Crystal & Case & Theory & A$_{iso}$(¹³C) [MHz] & Dipolar ¹³C hyperfine coupling constant T (A∥ = a$_{iso}$ + 2T) [MHz] & Spin-up minus spin-down electron count in the atom's Voronoi cell [electrons] \\
\hline
4H-silicon carbide & Cr on the Si site, 4H polytype, charge -1, spin 3/2, on the quasi-cubic site of Si, about Cs symmetry, nucleus: C with 3 Si at 1.83 to 1.86 Å and 1 Cr at 2.00 Å, 2.0 Å from the atom with the most spin, mean of 2 alike & PBEsol on HSE06 geometries & -11.2 & -0.90 & 0.000 \\
cubic diamond (carbon) & Cl on a lattice site, charge +1, spin 1, about C2v symmetry, nucleus: C with 4 C at 1.48 to 1.56 Å, 1.48 Å from the atom with the most spin, mean of 2 alike & DD-PBE0 on HSE06 geometries & -5.68 & -0.49 & -0.002 \\